DFT results

* Na4OI2 (space group I4/mmm): r2SCAN+rVV10 density 3.58 g/cm³, energy relative to the most stable decomposition products -6 meV per atom, atomisation energy per atom 2.93 eV atom⁻¹
* Hg2InSe3I (space group P1): r2SCAN+rVV10 magnetization M 0.00 μB/atom
* BaSrHf2O6 (space group Imm2): DFT-r2SCAN (remark: without LO-TO splitting) highest Γ-point phonon frequency 817 cm-1
* Ca3Au3SnP2 (space group P-62m): DFT-r2SCAN formation energy -0.87 eV atom⁻¹
* Hf2Sb3Te (space group Cm): r2SCAN+rVV10, from the optical spectrum plasma frequency of the conduction electrons 3.04 eV
* CaSr2ICl5 (space group Pca21): r2SCAN+rVV10 volume 28.9 Å3/atom
* HgTe2O5 (space group P21/c): r2SCAN+rVV10 formation energy -0.92 eV atom⁻¹
* PbHgNa2 (space group Cmcm): r2SCAN+rVV10 formation energy -0.22 eV atom⁻¹
* RaLiCl3 (space group I4/mcm): DFT-r2SCAN volume 24.4 Å3/atom
* HgYNaS3 (space group P21/m): r2SCAN+rVV10 (remark: without LO-TO splitting) highest Γ-point phonon frequency 389 cm-1
* Ga5Sr5Si3H2 (space group R3m): DFT-r2SCAN formation energy -0.57 eV atom⁻¹
* SrCS3 (space group R3c): DFT-HSE06 calculated VBM–CBM gap 1.85 eV